First-principles data

DD-RSH-CAM gives Hf on Nb's site in B-Nb2O5 in C2/c a distance of the Hf atom from the lattice site, charge +1 of 0.15 Å.